First-principles data

At the PBEsol, quasi-harmonic to first order level, La2Rh3Si5 (Ibam) shows a mean linear thermal expansion from 300 to 1000 K by PBEsol of 8.6 10⁻⁶/K, a mean linear thermal expansion at 300 K by PBEsol of 7.9 10⁻⁶/K, a mean Grüneisen parameter at 300 K by PBEsol of 1.54 and a thermal pressure coefficient at 300 K by PBEsol of 3.43 MPa/K.
At the PBEsol, quasi-harmonic to first order level, LaB₂C₄ (C2/c, No. 15) shows a mean linear thermal expansion from 300 to 1000 K by PBEsol of 4.1 10⁻⁶/K, a mean Grüneisen parameter at 300 K by PBEsol of 0.72 and a thermal pressure coefficient at 300 K by PBEsol of 1.22 MPa/K.
At the PBEsol, quasi-harmonic to first order level, PrTiN2 (Pmmn) shows a mean linear thermal expansion from 300 to 1000 K by PBEsol of 9.2 10⁻⁶/K, a mean linear thermal expansion at 300 K by PBEsol of 8.1 10⁻⁶/K, a mean Grüneisen parameter at 300 K by PBEsol of 1.68 and a thermal pressure coefficient at 300 K by PBEsol of 4.21 MPa/K.
At the PBEsol, quasi-harmonic to first order level, GaSn₈Ge (P1, No. 1) shows a mean linear thermal expansion from 300 to 1000 K by PBEsol of 6.3 10⁻⁶/K, a mean linear thermal expansion at 300 K by PBEsol of 5.9 10⁻⁶/K, a mean Grüneisen parameter at 300 K by PBEsol of 0.61 and a thermal pressure coefficient at 300 K by PBEsol of 0.76 MPa/K.
According to PBEsol, quasi-harmonic to first order, CeRuC₂ (Cmcm, No. 63) has a mean linear thermal expansion from 300 to 1000 K by PBEsol of 7.5 10⁻⁶/K, a mean linear thermal expansion at 300 K by PBEsol of 6.3 10⁻⁶/K and a mean Grüneisen parameter at 300 K by PBEsol of 1.34.
At the PBEsol, quasi-harmonic to first order level, SmAsO4 (I41/a) shows a mean linear thermal expansion from 300 to 1000 K by PBEsol of 8.2 10⁻⁶/K, a mean linear thermal expansion at 300 K by PBEsol of 7.0 10⁻⁶/K and a mean Grüneisen parameter at 300 K by PBEsol of 1.22.
At the PBEsol, quasi-harmonic to first order level, Y₃Ir (Pnma, No. 62) shows a mean linear thermal expansion from 300 to 1000 K by PBEsol of 11.2 10⁻⁶/K, a mean linear thermal expansion at 300 K by PBEsol of 10.8 10⁻⁶/K, a mean Grüneisen parameter at 300 K by PBEsol of 1.30 and a thermal pressure coefficient at 300 K by PBEsol of 2.08 MPa/K.
According to PBEsol, quasi-harmonic to first order, Sr₂La₂Sb₃ (I-4, No. 82) has a mean linear thermal expansion from 300 to 1000 K by PBEsol of 14.3 10⁻⁶/K, a mean linear thermal expansion at 300 K by PBEsol of 13.9 10⁻⁶/K, a mean Grüneisen parameter at 300 K by PBEsol of 1.51 and a thermal pressure coefficient at 300 K by PBEsol of 1.90 MPa/K.
At the PBEsol, quasi-harmonic to first order level, La5Ru3Al2 (I213) shows a mean linear thermal expansion from 300 to 1000 K by PBEsol of 10.5 10⁻⁶/K, a mean linear thermal expansion at 300 K by PBEsol of 10.2 10⁻⁶/K, a mean Grüneisen parameter at 300 K by PBEsol of 1.36 and a thermal pressure coefficient at 300 K by PBEsol of 2.33 MPa/K.